SevenNet-l3i5 (machine-learned potential) gives In3Al3P2As4 (space group P3m1) ((0001) plane strained biaxially by +1.5%) an energy relative to the unstrained structure of 4.191 meV per atom and an avg. in-plane stress (+ = tension) of 1.729 GPa.
PET-OMAD-S (machine-learned potential) gives NbVO5 (space group Cc) (+3% uniaxial strain along [010], other dimensions held) an energy relative to the unstrained structure of 5.487 meV per atom and a σ (uniaxial, tension positive) of 5.107 GPa.
PET-OMat-S (machine-learned potential) gives Ta2Mo5 (space group R-3m) ((10-10) plane strained biaxially by -2%) an energy relative to the unstrained structure of 14.74 meV per atom and an avg. in-plane stress (+ = tension) of -7.289 GPa.
DFT-r2SCAN predicts that GeSc2S2Te2 (space group Imm2) (+1.5% uniaxial strain along [010]) has an energy relative to the unstrained structure of 2.245 meV per atom and a σ (uniaxial, tension positive) of 1.850 GPa.
PET-OMAD-S (machine-learned potential) predicts that SrCaCu2As2 (space group P-3m1) (+1.5% [0001] uniaxial strain) has an energy relative to the unstrained structure of 1.014 meV per atom and a σ (uniaxial, tension positive) of 1.056 GPa.
PET-OMat-S (machine-learned potential) predicts that InGa5Al2P2As6 (space group Fmm2) (-3% biaxial strain in the (001) plane) has an energy relative to the unstrained structure of 14.00 meV per atom and an avg. in-plane stress (+ = tension) of -3.329 GPa.
PET-MAD-S 1.6 (machine-learned potential) predicts that Ta2W3C2N3 (space group Amm2) ((010) plane strained biaxially by -4.5%) has an energy relative to the unstrained structure of 101.4 meV per atom and an avg. in-plane stress (+ = tension) of -37.27 GPa.
PET-MAD-S 1.6 (machine-learned potential) gives BaSrGa6AlIn (space group Imm2) ((010) plane strained biaxially by +1%) an energy relative to the unstrained structure of 1.405 meV per atom and an avg. in-plane stress (+ = tension) of 0.971 GPa.